PdSn4 (space group Ccce), (001) surface, 9.8 Å film / PBE / average nearest-neighbor distance ⟨dNN⟩ 2.722 Å / slab thickness between the outermost nuclei 8.406 Å / minimum atomic pair distance r_min 2.678 Å
NbMoN2 (space group P-6m2), (11-20) surface, 4.4 Å film / PBEsol / average nearest-neighbor distance ⟨dNN⟩ 2.016 Å / slab thickness between the outermost nuclei 2.876 Å / minimum atomic pair distance r_min 1.994 Å
TiO2 (titanium dioxide) (space group Pnma, #62), (001) slab, 18.1 Å thick film / PBE / average nearest-neighbor distance ⟨dNN⟩ 1.852 Å / slab thickness between the outermost nuclei 16.82 Å / minimum atomic pair distance r_min 1.793 Å
PtCu2 (space group P2_1/m, #11), (010) slab, 5.4 Å thick film / r²SCAN / average nearest-neighbor distance ⟨dNN⟩ 2.501 Å / slab thickness between the outermost nuclei 3.946 Å / minimum atomic pair distance r_min 2.481 Å
Ag (silver) (space group R-3m, #166), (0001) slab, 14.2 Å thick film / r²SCAN / average nearest-neighbor distance ⟨dNN⟩ 2.887 Å / slab thickness between the outermost nuclei 11.92 Å / minimum atomic pair distance r_min 2.887 Å
Pt (platinum), (001) slab, 15.6 Å thick film / LDA / average nearest-neighbor distance ⟨dNN⟩ 2.728 Å / slab thickness between the outermost nuclei 13.50 Å / minimum atomic pair distance r_min 2.709 Å
E-phase TiNiSi, (100) slab, 12.2 Å thick film / PBEsol / average nearest-neighbor distance ⟨dNN⟩ 2.362 Å / slab thickness between the outermost nuclei 11.84 Å / minimum atomic pair distance r_min 2.219 Å
Sb4AsTe4Br (space group Cm), sheet, 1 layer / PBE+D3(BJ) / average nearest-neighbor distance ⟨dNN⟩ 2.900 Å / thickness between the outermost atoms 7.579 Å / unit-cell parameter a 4.162 Å / lattice constant b 7.171 Å